With LDA on r2SCAN+rVV10 geometries, we obtain for a short-circuited Hf(0001)/Hf0.5Zr0.5O2(001)/Hf(0001) capacitor with a polar Pca2_1 film (8 cation layers, ordered alloy, hcp Hf strained to match the film, abrupt interfaces, single domain, polarization referenced to cubic fluorite) (remark: not checked against measurements; the electrode is strained by up to 5.1%) an out-of-plane electric field Ez inside the film (negative if antiparallel to P) of 2.1 MV/cm.

With r2SCAN+rVV10, we obtain for a free-standing HfO2 slab (parent phase: tetragonal P42/nmc, orientation: (101), cation layers: 6) (indexed with a = 3.6 Å, b = 3.6 Å, c = 5.2 Å, (1×2) surface cell, unpassivated) (remark: not checked against measurements; it may have no barrier to the lower form; only metastable) a cation Bader charge averaged over cation layer 1 on both sides (layer 1 = outermost) of 2.65 e, a cation Bader charge averaged over cation layer 2 on both sides (layer 1 = outermost) of 2.68 e and a cation Bader charge averaged over cation layer 3 on both sides (layer 1 = outermost) of 2.68 e.